DFT results

orthorhombic Al4Au3Ca2Si2(110) surface [#65] (4.1 Å thick layer) was studied in PBEsol, where its surface formation energy equals 1.19 J m⁻².
rhombohedral Al3Mo2V2(0001) surface [#166] (6.1 Å thick layer) was studied in AM05 (remark: doubtful: it includes the strain energy of another functional's geometry), where its surface formation energy equals 2.38 J m⁻².
Within OFR2, tetragonal InAgAu(110) surface [#107] (6.7 Å thick layer) (remark: doubtful: it includes the strain energy of another functional's geometry) is found to have a surface formation energy of 0.67 J m⁻².
Within HISS, triclinic Mo6Nb2Ti(010) surface [#2] (13.3 Å thick layer) (remark: doubtful: it includes the strain energy of another functional's geometry) is found to have a surface formation energy of 3.09 J m⁻².
Within N12, orthorhombic ordered Hf0.5Ti0.5Si2(110) surface [#51] (7.6 Å thick layer) (remark: doubtful: it includes the strain energy of another functional's geometry) is found to have a surface formation energy of 2.11 J m⁻².
tetragonal Cu8Co(001) surface [#139] (5.3 Å thick layer) was studied in PBEsol, where its surface formation energy equals 1.94 J m⁻².
Within HSE06, the (11-20) surface of TiTaAlN [P-6m2] (7.5 Å film) (remark: doubtful: it includes the strain energy of another functional's geometry) is found to have a surface formation energy of 2.41 J m⁻².
Experimentally, Cu (Fm-3m) has a mean surface energy of 1.75 J/m² (in ultra high vacuum or helium). Within HSEsol, 9R Cu(10-11) surface (10.8 Å thick layer) (remark: doubtful: it includes the strain energy of another functional's geometry) is found to have a surface formation energy of 1.61 J m⁻².